1. tetragonal Au$_3$Ag$_{12}$In (P4/mmm), neutral vacancy on the Ag sublattice (V$_{\mathrm{Ag}}$) (site 5 of 5), 32-atom simulation cell, with respect to the elemental phases: DFT-r2SCAN defect formation energy 0.63 eV
2. rhombohedral Ga$_5$N$_4$P (R3m), neutral vacancy on the Ga sublattice (V$_{\mathrm{Ga}}$) (site 2 of 5), simulation box of 30 atoms: DFT-r2SCAN average nearest-neighbor outward relaxation at the defect site 0.264 Å, maximum atomic displacement in the host lattice 0.295 Å
3. rhombohedral Sc$_4$C$_2$Bi (R-3m): PET-MAD-S 1.6 (machine-learned potential) G$_{VRH}$ 48.02 GPa, E$_{VRH}$ 116.5 GPa, stiffness matrix element C11 151.0 GPa, stiffness matrix element C12 34.99 GPa, stiffness matrix element C13 21.89 GPa, stiffness matrix element C33 150.7 GPa
4. orthorhombic disilicon dinitride oxide (Si$_2$N$_2$O) (Cmc2$_1$), Rh at the Si position (Rh$_{\mathrm{Si}}$), site fraction 1/12: MACE-MPA-0 (machine-learned potential) substitution energy E$_{sub}$ 7.67 eV
5. BaRh2In9 (P6/mmm), Ge substituting for In (10-fold site), 1 in 18: DFT-r2SCAN length of lattice vector a 8.919 Å, unit-cell parameter c 4.293 Å, average of the 10 shortest interatomic distances from the doping site 3.103 Å, atomic volume change ΔΩ/Ω$_0$ -0.375 %
6. triclinic Fe$_3$AlInSi$_3$ (P-1): SevenNet-0 (machine-learned potential) ΔE$_f$ -0.36 eV/atom
7. orthorhombic Fe$_2$GeO$_5$ (Cmcm), (001) slab, 9.4 Å thick layer: DFT-PBEsol surface energy per unit area 0.58 J/m²
8. tetragonal PbTiO3 (P4mm), Ag substituting for Ti, 1 in 8: DFT-r2SCAN substitution energy E$_{sub}$ 11.76 eV
9. cubic WSTe (F-43m), Br at the S position (Br$_{\mathrm{S}}$), site fraction 1/16: HSE12s (remark: doubtful: the cells may differ in a second way, such as a distortion that only some of them made, so their differences needn't come from the stated change) electronic density of states near the Fermi level (within about 0.4 eV) 0.459 states/eV per atom
10. orthorhombic Ba$_3$Os$_2$RuRh$_3$P$_6$ (F222): DFT-PBEsol ΔE$_f$ -0.96 eV/atom
11. rhombohedral Ag$_3$Cu$_7$ (R-3m): DFT-PBEsol electronic density of states near the Fermi level (within about 0.4 eV) 0.290 states/eV per atom, G$_{VRH}$ 46.84 GPa, E$_{VRH}$ 126.9 GPa, stiffness matrix element C11 228.4 GPa, stiffness matrix element C12 113.3 GPa, stiffness matrix element C13 97.62 GPa
12. hexagonal AuCoS$_2$ (P6$_3$/mmc), Ir at the Co position (Ir$_{\mathrm{Co}}$), site fraction 1/8: DD-RSH-CAM calculated width of the largest electronic gap close to E$_F$ 1.810 eV, calculated E$_{LUMO}$ − E$_{HOMO}$ 1.810 eV
13. monoclinic V$_5$Mo$_2$ (C2/m), (100) slab, 13.4 Å thick layer: PET-OMat-S (machine-learned potential) surface energy per unit area 2.88 J/m²
14. MgCdZnS3 (Imm2), (100) surface, 7.9 Å film: LDA+U ionization energy 6.32 eV
15. wolframite-type gallium tantalate: DFT-HSE06 ΔE$_f$ -2.53 eV/atom
16. trigonal Ti$_2$Pd$_3$Te$_8$Se$_2$ (P3m1), neutral Ti on the Pd site (Ti$_{\mathrm{Pd}}$) (site 3 of 3), simulation box of 45 atoms: rVV10 electronic density of states near the Fermi level (within about 0.4 eV) 0.645 states/eV per atom
17. monoclinic BaCu$_2$Al (C2/m): DFT-PBEsol bulk modulus B$_0$ 55 GPa
18. CaAl2Si2-type BaMg2As2 (P-3m1), (11-20) surface, 11.2 Å film: DFT-PBEsol ionization energy 4.04 eV
19. tetragonal HfTiMoCu (P4mm), (110) slab, 4.6 Å thick layer: DFT-HSE06 electronic density of states near the Fermi level (within about 0.2 eV) 0.734 states/eV per atom
20. tetragonal Rh$_3$Pd (P4/mmm), Ir at the Rh position (Ir$_{\mathrm{Rh}}$) (next to 12 Rh), site fraction 1/24: r²SCAN+SOC (remark: doubtful: it includes the strain energy of another functional's geometry) substitution energy E$_{sub}$ -0.21 eV
21. RhPt$_2$, (001) slab, thickness ≈ 12 Å, Ni substituted for the outermost Pt: DFT-PBEsol calculated bandgap 0.00 eV
22. tetragonal SrRhGeSi$_2$ (I4mm), Ga at the Si position (Ga$_{\mathrm{Si}}$), site fraction 1/10: DFT-PBEsol electronic density of states near the Fermi level (within about 0.4 eV) 0.399 states/eV per atom
23. trigonal InSiS$_3$ (P-31m), Al at the Si position (Al$_{\mathrm{Si}}$), site fraction 1/6: DFT (LDA) (remark: doubtful) net μ$_{spin}$ per cell 0.485 Bohr magnetons, maximum local spin moment 0.065 Bohr magnetons
24. orthorhombic AgCuIn$_4$ (Cccm): r²SCAN+rVV10 electronic density of states near the Fermi level (within about 0.4 eV) 0.332 states/eV per atom
25. rhombohedral BeHgS$_2$ (R3m): r²SCAN+D4 ΔE$_f$ -0.64 eV/atom
26. Mg3Y3AuCu2 (P31m): DFT-HSE06 electronic density of states near the Fermi level (within about 0.4 eV) 0.712 states/eV per atom
27. Mn4BeSn7 (Imm2), far pair: DFT-HSE06 electronic density of states near the Fermi level (within about 0.4 eV) 0.404 states/eV per atom, spin polarization around the Fermi energy -24.08 %, maximum local spin moment 3.719 Bohr magnetons
28. monoclinic WPt$_2$Al$_4$ (C2/m): DFT-PBEsol electronic density of states near the Fermi level (within about 0.4 eV) 0.617 states/eV per atom
29. tetragonal SrAg$_2$Te$_2$ (I4/mmm): PET-OMAD-S (machine-learned potential) stiffness matrix element C44 14.04 GPa, Poisson's ratio ν$_H$ in the Hill approximation 0.329, polycrystalline longitudinal sound velocity 3.279 km s⁻¹, polycrystalline shear wave velocity 1.655 km s⁻¹, Θ$_D$ (elastic) 185.1 K
30. tetragonal Y$_3$Au$_2$Ga (P4/mmm): DFT-HSE06 stiffness matrix element C33 122.3 GPa, stiffness matrix element C44 43.63 GPa, Poisson's ratio ν$_H$ in the Hill approximation 0.293, polycrystalline longitudinal sound velocity 3.869 km s⁻¹, polycrystalline shear wave velocity 2.093 km s⁻¹, Θ$_D$ (elastic) 244.1 K
31. HfIrIn (P-62m), (10-10) surface, 8.8 Å film: HSEsol work function Φ 4.24 eV
32. FePtNi (C2), (001) surface, 10.6 Å film: HSE03 (remark: doubtful: it includes the strain energy of another functional's geometry) surface energy per unit area 1.67 J/m²